Relaxed structures from a DFT study of these cases:
- interstitial Cl in YSi (Cmcm)
- off-center Cl on Y's site in YSi (Cmcm)
- off-center Cl on Si's site in YSi (Cmcm)

They can include metastable forms and reference structures, such as a clean host or a free molecule. Learned potentials proposed many of the starting structures, and made any amorphous part.

A periodic cell (ClSi96Y95), relaxed in r2SCAN:
192
Lattice="17.1315 0 0 -8.5658 10.5646 -11.5273 -8.5658 10.5646 11.5273" pbc="T T T"
Si 6.424 11.335 -10.583
Si -6.436 11.362 -10.574
Si -2.141 11.365 -10.568
Si 2.153 11.362 -10.574
Y -8.572 12.048 -8.652
Y 4.289 12.048 -8.652
Y -4.287 12.053 -8.652
Y 0.004 12.053 -8.652
Si -6.423 9.775 -8.644
Si -2.141 9.777 -8.647
Si 2.14 9.775 -8.644
Si 6.424 9.752 -8.638
Y -4.288 9.099 -6.727
Y 0.005 9.099 -6.727
Y 4.287 9.093 -6.725
Y 8.562 9.093 -6.725
Si -6.429 11.378 -6.726
Si -2.141 11.366 -6.727
Si 2.146 11.378 -6.726
Si 6.424 11.367 -6.726
Y -10.707 14.369 -6.731
Y -6.43 14.368 -6.73
Y -2.141 14.361 -6.727
Y 2.147 14.368 -6.73
Si 0.167 4.654 -4.857
Si 12.681 4.654 -4.857
Si 4.305 4.497 -4.813
Si 8.544 4.497 -4.813
Y -2.141 6.733 -4.778
Y 2.207 6.824 -4.812
Y 6.424 6.78 -4.813
Y 10.641 6.824 -4.812
Si -6.429 9.795 -4.802
Si -2.141 9.758 -4.805
Si 2.146 9.795 -4.802
Si 6.424 9.788 -4.801
Y -4.283 12.049 -4.801
Y 0 12.049 -4.801
Y -8.569 12.061 -4.802
Y 4.286 12.061 -4.802
Si -4.287 15.043 -4.806
Si 0.004 15.043 -4.806
Si -8.568 15.058 -4.808
Si 4.285 15.058 -4.808
Y 2.199 3.82 -2.893
Y 6.424 3.803 -2.881
Y 10.649 3.82 -2.893
Si -4.325 6.074 -2.9
Si 0.042 6.074 -2.9
Si 4.307 6.089 -2.881
Si 8.542 6.089 -2.881
Y -4.288 9.072 -2.883
Y 0.005 9.072 -2.883
Y 4.294 9.093 -2.881
Y 8.555 9.093 -2.881
Si -2.141 11.345 -2.879
Si -6.428 11.369 -2.877
Si 2.145 11.369 -2.877
Si 6.424 11.373 -2.878
Y -2.141 14.345 -2.886
Y -10.707 14.371 -2.884
Y -6.431 14.362 -2.884
Y 2.149 14.362 -2.884
Si -12.848 16.649 -2.883
Si -8.567 16.649 -2.883
Si -4.282 16.625 -2.883
Si -0.001 16.625 -2.883
Y -0.027 1.481 -0.962
Y 4.286 1.485 -0.96
Y 8.563 1.485 -0.96
Y 12.876 1.481 -0.962
Si -0.009 4.511 -0.999
Si 4.292 4.491 -0.955
Si 8.557 4.491 -0.955
Si 12.858 4.511 -0.999
Y -2.141 6.695 -1.015
Y 2.16 6.777 -0.963
Y 10.688 6.777 -0.963
Si -2.141 9.743 -0.961
Si -6.429 9.77 -0.96
Si 2.146 9.77 -0.96
Si 6.424 9.775 -0.952
Y -4.285 12.036 -0.957
Y 0.002 12.036 -0.957
Y -8.569 12.053 -0.955
Y 4.286 12.053 -0.955
Si -4.291 15.028 -0.963
Si 0.008 15.028 -0.963
Si -8.57 15.054 -0.961
Si 4.287 15.054 -0.961
Y -10.707 17.336 -0.96
Y -6.425 17.324 -0.963
Y 2.142 17.324 -0.963
Y 6.424 6.777 -0.944
Y -2.141 17.26 -0.947
Si -2.141 20.175 -0.894
Y -2.141 3.793 0.946
Y 2.137 3.799 0.943
Y 10.712 3.799 0.943
Si -4.291 6.074 0.937
Si 0.009 6.074 0.937
Y 6.424 3.8 0.965
Si 4.283 6.081 0.966
Si 8.566 6.081 0.966
Y -4.286 9.071 0.956
Y 0.003 9.071 0.956
Y 4.283 9.089 0.968
Y 8.565 9.089 0.968
Si -2.141 11.345 0.962
Si -6.432 11.364 0.967
Si 2.149 11.364 0.967
Si 6.424 11.372 0.973
Y -2.141 14.341 0.961
Y -10.707 14.369 0.962
Y -6.434 14.359 0.963
Y 2.151 14.359 0.963
Si -12.846 16.645 0.962
Si -8.569 16.645 0.962
Si -4.285 16.624 0.956
Si 0.003 16.624 0.956
Y -12.851 19.648 0.959
Y -8.563 19.648 0.959
Y -4.295 19.626 0.978
Y 0.012 19.626 0.978
Si -0.002 4.482 2.865
Si 4.279 4.486 2.881
Si 8.57 4.486 2.881
Si 12.85 4.482 2.865
Y -2.141 6.765 2.871
Y 2.141 6.766 2.878
Y 6.424 6.762 2.884
Y 10.708 6.766 2.878
Si -6.428 9.772 2.887
Si -2.141 9.76 2.882
Si 2.145 9.772 2.887
Si 6.424 9.755 2.888
Y -4.286 12.04 2.885
Y 0.003 12.04 2.885
Y -8.573 12.062 2.905
Y 4.29 12.062 2.905
Si -4.283 15.042 2.875
Si 0 15.042 2.875
Si -8.567 15.061 2.897
Si 4.284 15.061 2.897
Y -10.707 17.349 2.874
Y -6.412 17.339 2.86
Y -2.141 17.324 2.867
Y 2.129 17.339 2.86
Si -4.281 6.083 4.794
Si -0.002 6.083 4.794
Si 4.281 6.076 4.802
Si 8.567 6.076 4.802
Y -4.288 9.082 4.806
Y 0.005 9.082 4.806
Y 4.273 9.073 4.81
Y 8.575 9.073 4.81
Si 6.424 11.308 4.788
Si -6.441 11.364 4.818
Si -2.141 11.36 4.802
Si 2.158 11.364 4.818
Y -6.409 14.365 4.811
Y -2.141 14.361 4.792
Y 2.127 14.365 4.811
Si -4.274 16.645 4.785
Si -0.008 16.645 4.785
Si -12.874 16.707 4.784
Si -8.541 16.707 4.784
Y -10.707 14.413 4.871
Y 6.424 6.75 6.72
Y -2.141 6.771 6.719
Y 2.141 6.766 6.727
Y 10.707 6.766 6.727
Si 6.424 9.741 6.727
Si -6.429 9.778 6.733
Si -2.141 9.771 6.725
Si 2.146 9.778 6.733
Y -4.279 12.052 6.727
Y -0.004 12.052 6.727
Y -8.597 12.086 6.763
Y 4.314 12.086 6.763
Cl -10.707 13.619 7.539
Y -4.287 9.085 8.648
Y 0.004 9.085 8.648
Si -2.141 11.363 8.646
Y 4.271 9.049 8.657
Y 8.578 9.049 8.657
Si -6.437 11.382 8.651
Si 2.154 11.382 8.651
Si 6.424 11.08 8.78
Si -6.428 9.774 10.567
Si -2.141 9.771 10.567
Si 2.145 9.774 10.567
